DFT results

With PBEsol + Boltzmann transport with a constant relaxation time, we obtain for Pd$_{5}$Cu$_{5}$B$_{2}$ in No. 216 (r2SCAN structure) (remark: the same calculation in r2SCAN missed its lab check on Hall coefficients for a constant mean free path; may not be converged) an ordinary R$_{H}$ (295 K, B → 0) of -3.68 ×10⁻¹⁰ m³/C. Calculations on Al$_{3}$Ir in No. 194 (r2SCAN structure) with LAK + Boltzmann transport with a constant relaxation time (remark: the same calculation in r2SCAN missed its lab check on Hall coefficients for a constant mean free path; a component's sign depends on the scattering that is assumed) yield an ordinary R$_{H}$ at 295 K (H ∥ a, low-field limit, negative if electron-like) of 10.2 ×10⁻¹⁰ m³/C, a low-field ordinary Hall coefficient R$_{H}$ at 295 K for B ∥ c of 21.9 ×10⁻¹⁰ m³/C and a directional mean of the ordinary Hall coefficient for ω$_{cτ}$ ≪ 1 at 295 K (R$_{H}$ < 0 for electrons) of 14.1 ×10⁻¹⁰ m³/C.